First-principles data

isolated system of one neutral calcium atom and one neutral cobalt atom, lowest state identified, atoms colliding head-on, vs. initial relative kinetic energy by scalar-relativistic MP2 (remark: not checked against measurements; less sure, as one determinant describes the pair poorly; far from CCSD(T), as second order isn't enough) → internuclear separation at closest approach for E = 1 eV 1.531 Å
isolated system of one neutral niobium atom and one neutral rhenium atom, lowest state identified, atoms colliding head-on, vs. initial relative kinetic energy by scalar-relativistic r2SCAN (remark: not checked against measurements; lacks spin-orbit coupling, which matters here) → internuclear separation at closest approach for E = 1 eV 1.642 Å, internuclear separation at closest approach for E = 3 eV 1.600 Å, internuclear separation at closest approach for E = 10 eV 1.503 Å, internuclear separation at closest approach for E = 30 eV 1.358 Å, internuclear separation at closest approach for E = 100 eV 1.149 Å
isolated system of one neutral sodium atom and one neutral palladium atom, lowest state identified, atoms colliding head-on, vs. initial relative kinetic energy by scalar-relativistic ωB97M-V (remark: not checked against measurements) → internuclear separation at closest approach for E = 1 eV 1.908 Å, internuclear separation at closest approach for E = 3 eV 1.729 Å, internuclear separation at closest approach for E = 10 eV 1.473 Å, internuclear separation at closest approach for E = 30 eV 1.231 Å, internuclear separation at closest approach for E = 100 eV 0.962 Å, internuclear separation at closest approach for E = 300 eV 0.721 Å
isolated system of one neutral iron atom and one neutral lead atom, lowest state identified, atoms colliding head-on, vs. initial relative kinetic energy by scalar-relativistic r2SCAN (remark: not checked against measurements) → internuclear separation at closest approach for E = 300 eV 0.896 Å, internuclear separation at closest approach for E = 1000 eV 0.661 Å, internuclear separation at closest approach for E = 3000 eV 0.4819 Å